First-principles data

Q: What does vdW-DF2 give for HgInBr (F-43m)?
A: The direction-averaged hole mass m$_h$ (harmonic mean) is 0.338 m₀.

Q: What does DFT (r2SCAN) give for orthorhombic ordered Ge$_{0.25}$Sn$_{0.5}$Si$_{0.25}$O$_2$ (Cmm2)?
A: The direction-averaged hole mass m$_h$ (harmonic mean) is 1.517 m₀, the VRH shear modulus G is 129.3 GPa, the Hill-averaged Young's modulus is 327.9 GPa, the VRH Poisson's ratio is 0.268 and the longitudinal acoustic velocity (polycrystalline average) is 8.059 km s⁻¹.

Task: estimate the rSCAN result for tetragonal ordered Sc$_{0.25}$Ga$_{0.5}$Al$_{0.25}$N (P$\bar{4}$m2).
Answer: direction-averaged hole mass m$_h$ (harmonic mean) 0.907 m₀

Task: estimate the mBEEF result for cubic NaLuRuH$_6$ (F$\bar{4}$3m) (remark: doubtful).
Answer: direction-averaged hole mass m$_h$ (harmonic mean) 8.801 m₀

Task: estimate the DFT-PBEsol result for monoclinic AlScInN$_3$ (P2/m).
Answer: direction-averaged hole mass m$_h$ (harmonic mean) 0.435 m₀, VRH shear modulus G 132.5 GPa, Hill-averaged Young's modulus 328.1 GPa, VRH Poisson's ratio 0.238 and longitudinal acoustic velocity (polycrystalline average) 8.097 km s⁻¹

Task: estimate the r2SCAN+D3(BJ)-ATM+SOC result for rhombohedral ordered In$_{0.4}$Ga$_{0.6}$P$_{0.6}$As$_{0.4}$ (R3m).
Answer: direction-averaged hole mass m$_h$ (harmonic mean) 0.172 m₀

Q: What does r2SCAN+D4 give for triclinic Na$_2$TlBiI$_4$Br$_2$ (P1)?
A: The direction-averaged hole mass m$_h$ (harmonic mean) is 0.875 m₀.

Q: What does DFT (r2SCAN) give for orthorhombic SnPtS$_4$ (Imma)?
A: The direction-averaged hole mass m$_h$ (harmonic mean) is 0.685 m₀, the VRH shear modulus G is 32.07 GPa, the Hill-averaged Young's modulus is 79.39 GPa, the VRH Poisson's ratio is 0.238 and the longitudinal acoustic velocity (polycrystalline average) is 4.116 km s⁻¹.